We ran PBEsol on the Ti2TaSi2(100) surface (P4/mbm) (10.0 Å thick film) and found that its work function φ is 4.21 eV.